DFT results

When Li$_{6}$OsO$_{6}$ in R$\bar{3}$ is calculated with DFT (r2SCAN), the theoretical density is 4.52 g/cm³, the energy relative to the most stable decomposition products is -7 meV per atom and the cohesive energy of the solid is 4.54 eV per atom.
When Rb$_{2}$KCrO$_{4}$ in P$\bar{1}$ is calculated with r2SCAN+U, the theoretical density is 3.57 g/cm³ and the energy relative to the most stable decomposition products is 0 meV per atom.
When ferrous fluoride (FeF$_{2}$) in C2/m is calculated with r2SCAN+U, the theoretical density is 4.06 g/cm³ and the energy relative to the most stable decomposition products is 119 meV per atom. As measured, FeF2 (rutile, P42/mnm) has a density of 4.28 g/cm³.
We ran DFT (r2SCAN) on Zr$_{7}$Be$_{2}$Te$_{2}$ in Imm2 and found that its theoretical density is 6.51 g/cm³, its cohesive energy of the solid is 5.17 eV per atom and its DOS at the Fermi level is 0.83 per eV per atom.
We ran DFT (r2SCAN) on CsAcHgTe$_{3}$ in Cmcm and found that its theoretical density is 6.14 g/cm³, its energy relative to the most stable decomposition products is -21 meV per atom and its cohesive energy of the solid is 3.20 eV per atom.
When LuThAu$_{2}$ in Amm2 is calculated with DFT (r2SCAN), the theoretical density is 13.56 g/cm³, the energy relative to the most stable decomposition products is -2 meV per atom, the cohesive energy of the solid is 5.08 eV per atom and the DOS at the Fermi level is 0.61 per eV per atom.
We ran r2SCAN+rVV10 on Tl$_{2}$HgSe$_{4}$ in Cmc2$_{1}$ and found that its theoretical density is 7.46 g/cm³ and its cohesive energy of the solid is 2.56 eV per atom.
We ran DFT (r2SCAN) on Gd$_{4}$Ag$_{15}$In$_{5}$ in R3m and found that its theoretical density is 9.52 g/cm³, its energy relative to the most stable decomposition products is 42 meV per atom, its cohesive energy of the solid is 3.18 eV per atom and its DOS at the Fermi level is 0.24 per eV per atom.
When rubidium hexafluorotitanate(IV) (Rb$_{2}$TiF$_{6}$) in P6$_{3}$mc is calculated with DFT (r2SCAN), the theoretical density is 3.69 g/cm³, the energy relative to the most stable decomposition products is 8 meV per atom and the cohesive energy of the solid is 4.80 eV per atom. In the lab, Rb2TiF6 (P-3m1) shows a density of 3.6 g/cm³.
When V$_{4}$WGaC$_{4}$ in P$\bar{6}$m2 is calculated with DFT (r2SCAN), the theoretical density is 8.12 g/cm³, the energy relative to the most stable decomposition products is 45 meV per atom, the cohesive energy of the solid is 6.47 eV per atom and the DOS at the Fermi level is 0.39 per eV per atom.
We ran r2SCAN+U on KCr$_{3}$O$_{6}$ in C2/m and found that its theoretical density is 4.08 g/cm³, its energy relative to the most stable decomposition products is 59 meV per atom and its DOS at the Fermi level is 0.28 per eV per atom.
When KCuZrTe$_{3}$ in Cmcm is calculated with DFT (PBE), the theoretical density is 5.25 g/cm³, the energy relative to the most stable decomposition products is -28 meV per atom, the cohesive energy of the solid is 3.77 eV per atom and the DOS at the Fermi level is 0.10 per eV per atom.
We ran DFT (r2SCAN) on Be$_{2}$VN$_{3}$ in P$\bar{3}$m1 and found that its theoretical density is 3.82 g/cm³, its energy relative to the most stable decomposition products is 160 meV per atom, its cohesive energy of the solid is 5.41 eV per atom and its DOS at the Fermi level is 0.07 per eV per atom.
We ran DFT (r2SCAN) on SrSnS$_{3}$ in Pnma and found that its theoretical density is 4.37 g/cm³, its energy relative to the most stable decomposition products is 4 meV per atom and its cohesive energy of the solid is 4.08 eV per atom.
When HBr$_{2}$ in P2$_{1}$/c is calculated with r2SCAN+rVV10, the theoretical density is 3.57 g/cm³, the energy relative to the most stable decomposition products is 7 meV per atom and the cohesive energy of the solid is 1.94 eV per atom.
We ran DFT (PBE) on thallous fluoride (TlF) in P2$_{1}$3 and found that its theoretical density is 7.48 g/cm³, its energy relative to the most stable decomposition products is 22 meV per atom and its cohesive energy of the solid is 3.30 eV per atom. Experiment gives TlF (Pbcm) a cohesive energy of 582 kJ/mol (heats of formation). Experiment gives TlF (orthorhombic, Pbcm) a density of 8.36 g/cm³.